HgTeO4 (C2/c) (temperature: 300) was studied in Boltzmann equation in r2SCAN (remark: relaxed again to a b axis 17% shorter than its try's), where its orientation-averaged phonon thermal conductivity at 300 K from r²SCAN Boltzmann transport calculations equals 6.27 W/mK, its κ_lat along the lowest-conductivity axis (T = 300 K, r²SCAN) equals 1.08 W/mK, its lattice thermal conductivity anisotropy ratio κ_max/κ_min at 300 K (BTE, r2SCAN) equals 13.13, its average relative linewidth ⟨Γ/ω⟩ at 300 K from the r2SCAN phonon Boltzmann equation equals 1.40 % and its off-diagonal share of the lattice thermal conductivity at 300 K from r2SCAN Boltzmann transport equals 2.77 %.

Within Boltzmann equation in r2SCAN+rVV10, MgCd2Se3 (Cmc21) (temperature: 300) is found to have an orientation-averaged phonon thermal conductivity at 300 K from r²SCAN Boltzmann transport calculations of 3.81 W/mK, a lattice contribution to the thermal conductivity along the least conducting axis at 300 K, calculated by solving the BTE with the r²SCAN functional of 3.50 W/mK, a lattice thermal conductivity anisotropy ratio κ_max/κ_min at 300 K (BTE, r2SCAN) of 1.25, an average relative linewidth ⟨Γ/ω⟩ at 300 K from the r2SCAN phonon Boltzmann equation of 1.70 % and an off-diagonal share of the lattice thermal conductivity at 300 K from r2SCAN Boltzmann transport of 2.45 %.

Within Boltzmann equation in r2SCAN, LaTaN3 (C2/m) (temperature: 300, grain: 20) is found to have an orientation-averaged phonon thermal conductivity at 300 K from r²SCAN Boltzmann transport calculations of 8.17 W/mK, a lattice contribution to the thermal conductivity along the least conducting axis at 300 K, calculated by solving the BTE with the r²SCAN functional of 6.62 W/mK, a lattice thermal conductivity anisotropy ratio κ_max/κ_min at 300 K (BTE, r2SCAN) of 1.51, an average relative linewidth ⟨Γ/ω⟩ at 300 K from the r2SCAN phonon Boltzmann equation of 1.85 %, an off-diagonal share of the lattice thermal conductivity at 300 K from r2SCAN Boltzmann transport of 3.19 % and a r2SCAN orientationally averaged lattice thermal conductivity κ_lat for 20 nm grains at 300 K of 3.33 W/mK.

Cd2SiS4 (I-4) (temperature: 300) was studied in Boltzmann equation in r2SCAN+rVV10, where its orientation-averaged phonon thermal conductivity at 300 K from r²SCAN Boltzmann transport calculations equals 4.72 W/mK, its lattice contribution to the thermal conductivity along the least conducting axis at 300 K, calculated by solving the BTE with the r²SCAN functional equals 3.73 W/mK, its lattice thermal conductivity anisotropy ratio κ_max/κ_min at 300 K (BTE, r2SCAN) equals 1.39, its average relative linewidth ⟨Γ/ω⟩ at 300 K from the r2SCAN phonon Boltzmann equation equals 1.87 % and its off-diagonal share of the lattice thermal conductivity at 300 K from r2SCAN Boltzmann transport equals 1.55 %.

In5P3S3 (Cm) (temperature: 300) was studied in Boltzmann equation in r2SCAN, where its orientation-averaged phonon thermal conductivity at 300 K from r²SCAN Boltzmann transport calculations equals 9.57 W/mK, its lattice contribution to the thermal conductivity along the least conducting axis at 300 K, calculated by solving the BTE with the r²SCAN functional equals 8.20 W/mK, its lattice thermal conductivity anisotropy ratio κ_max/κ_min at 300 K (BTE, r2SCAN) equals 1.27, its average relative linewidth ⟨Γ/ω⟩ at 300 K from the r2SCAN phonon Boltzmann equation equals 1.00 % and its off-diagonal share of the lattice thermal conductivity at 300 K from r2SCAN Boltzmann transport equals 0.69 %.

Within Boltzmann equation in r2SCAN, MgCdSe2 (Pna21) (temperature: 300) is found to have an orientation-averaged phonon thermal conductivity at 300 K from r²SCAN Boltzmann transport calculations of 4.81 W/mK, a lattice contribution to the thermal conductivity along the least conducting axis at 300 K, calculated by solving the BTE with the r²SCAN functional of 4.53 W/mK, a lattice thermal conductivity anisotropy ratio κ_max/κ_min at 300 K (BTE, r2SCAN) of 1.17, a mean phonon Γ/ω (r2SCAN, 300 K) of 1.1 % and an off-diagonal share of the lattice thermal conductivity at 300 K from r2SCAN Boltzmann transport of 1.94 %.

Within Boltzmann equation in r2SCAN+rVV10, Cd2ZnTe2Se (P3m1) (temperature: 300) is found to have an orientation-averaged phonon thermal conductivity at 300 K from r²SCAN Boltzmann transport calculations of 3.91 W/mK, a lattice contribution to the thermal conductivity along the least conducting axis at 300 K, calculated by solving the BTE with the r²SCAN functional of 3.35 W/mK, a lattice thermal conductivity anisotropy ratio κ_max/κ_min at 300 K (BTE, r2SCAN) of 1.25 and a mean relative phonon linewidth at 300 K (dispersion-corrected r2SCAN) of 2.6 %.

La3ScO6 (Ia-3) (temperature: 300) was studied in Boltzmann equation in r2SCAN, where its orientation-averaged phonon thermal conductivity at 300 K from r²SCAN Boltzmann transport calculations equals 2.63 W/mK, its lattice contribution to the thermal conductivity along the least conducting axis at 300 K, calculated by solving the BTE with the r²SCAN functional equals 2.63 W/mK, its lattice thermal conductivity anisotropy ratio κ_max/κ_min at 300 K (BTE, r2SCAN) equals 1.00, its mean phonon Γ/ω (r2SCAN, 300 K) equals 4.9 % and its off-diagonal share of the lattice thermal conductivity at 300 K from r2SCAN Boltzmann transport equals 21.83 %.